First-principles data

compound & space group & functional & result \\
\hline
SnAlZr₄N₂ & P-6m2 & DFT-r2SCAN & maximum ρλ over the transport axes 25.9 ×10⁻¹⁶ Ω m² \\
IrMnCaP₂ & I-4m2 & DFT-r2SCAN & maximum ρλ over the transport axes 35.9 ×10⁻¹⁶ Ω m² \\
AlGa₃Ir₄Ca₂ & P-4m2 & DFT-r2SCAN & maximum ρλ over the transport axes 41.2 ×10⁻¹⁶ Ω m² \\
Hf2NiGe & P21/m & DFT-r2SCAN & maximum ρλ over the transport axes 21.8 ×10⁻¹⁶ Ω m² \\
Ni₅Mn & P-62m & DFT-r2SCAN & maximum ρλ over the transport axes 12.8 ×10⁻¹⁶ Ω m²; spin polarization of the current 75 % \\
Ga₄Ag₄Cu & I4/mmm & DFT-r2SCAN & maximum ρλ over the transport axes 12.9 ×10⁻¹⁶ Ω m² \\
Au₄LaGe & Cmcm & DFT-r2SCAN & maximum ρλ over the transport axes 37.0 ×10⁻¹⁶ Ω m² \\
Zr3TiC2Sb2 & P3m1 & DFT-r2SCAN & maximum ρλ over the transport axes 21.1 ×10⁻¹⁶ Ω m² \\
In₆Ba₂Ge₃ & P-62m & DFT-r2SCAN & maximum ρλ over the transport axes 27.7 ×10⁻¹⁶ Ω m² \\
RhLa₄ & I4₁/amd & DFT-r2SCAN & maximum ρλ over the transport axes 28.3 ×10⁻¹⁶ Ω m²; spin polarization of the current 14 % \\
Sn₃PtBa₂ & Pmm2 & DFT-r2SCAN & maximum ρλ over the transport axes 42.4 ×10⁻¹⁶ Ω m² \\
CuIrLa₄ & P2₁/m & DFT-r2SCAN & maximum ρλ over the transport axes 26.8 ×10⁻¹⁶ Ω m² \\